Within r²SCAN+D3(BJ), TaWNb2S8 (P3m1) is found to have an energy of formation of -1.2 eV per atom.
Within revTPSS, Ge2Si2VW (P4mm) is found to have an energy of formation of -0.4 eV per atom.
pyrochlore Hf2La2O7 (Fd-3m) was studied in HSE06 (remark: doubtful: it includes the strain energy of another functional's geometry), where its energy of formation equals -3.7 eV per atom.
Within MS2, IrLiSbSc (F-43m) is found to have an energy of formation of -0.8 eV per atom.
CuBiTiS4 (Imma) was studied in r2SCAN, where its energy of formation equals -0.8 eV per atom.
ordered Hg0.5Zn0.5Se0.5Te0.5 (Cc) was studied in PET-OMAD-S (machine-learned potential), where its energy of formation equals -0.3 eV per atom.
BaCd3Te4 (P4/mmm) was studied in r²SCAN+D4, where its energy of formation equals -0.7 eV per atom.
Within rev-vdW-DF2, Mo2Se6Ti (C2/m) is found to have an energy of formation of -0.7 eV per atom.
Within PBEsol, ordered Mg0.5Cd0.25Zn0.25O (R3m) is found to have an energy of formation of -2.0 eV per atom.
BaCa2Eu5Mg4 (I4/mmm) was studied in MACE-MPA-0 (machine-learned potential), where its energy of formation equals 0.0 eV per atom.
AsC2Lu4Sn (P-6m2) was studied in PET-OMat-S (machine-learned potential), where its energy of formation equals -0.7 eV per atom.
Within PBEsol, SnSiP2 (I-42d) is found to have an energy of formation of 0.0 eV per atom.